## TaRhCu2 intermetallic in I4/mmm
r²SCAN results
resistivity times mean free path, ρλ (in the basal plane): 7.663 10⁻¹⁶ Ω m²
resistivity times mean free path, ρλ (along c): 34.67 10⁻¹⁶ Ω m²

## CuIn2 intermetallic in P4/mmm
r²SCAN results
resistivity times mean free path, ρλ (in the basal plane): 10.12 10⁻¹⁶ Ω m²
resistivity times mean free path, ρλ (along c): 8.362 10⁻¹⁶ Ω m²

## CaZn2Al intermetallic in R-3m
r²SCAN results
resistivity times mean free path, ρλ (in the basal plane): 10.74 10⁻¹⁶ Ω m²
resistivity times mean free path, ρλ (along c): 17.45 10⁻¹⁶ Ω m²

## LaCu in P63/mmc
r²SCAN results
resistivity times mean free path, ρλ (in the basal plane): 12.79 10⁻¹⁶ Ω m²
resistivity times mean free path, ρλ (along c): 6.742 10⁻¹⁶ Ω m²

## Pt2Au intermetallic in I4/mmm, on the lattice of Pt2Pd
r²SCAN results
resistivity times mean free path, ρλ (in the basal plane): 5.833 10⁻¹⁶ Ω m²
resistivity times mean free path, ρλ (along c): 6.829 10⁻¹⁶ Ω m²

## Cu3Al intermetallic in I4/mmm
r²SCAN results
resistivity times mean free path, ρλ (in the basal plane): 7.302 10⁻¹⁶ Ω m²
resistivity times mean free path, ρλ (along c): 7.286 10⁻¹⁶ Ω m²

## Ti2InZn intermetallic in P4/mmm
r²SCAN results
resistivity times mean free path, ρλ (in the basal plane): 9.199 10⁻¹⁶ Ω m²
resistivity times mean free path, ρλ (along c): 20.38 10⁻¹⁶ Ω m²

## Hf2ZnCd in P4/mmm, on the lattice of Hf2ZnIn
r²SCAN results
resistivity times mean free path, ρλ (in the basal plane): 7.698 10⁻¹⁶ Ω m²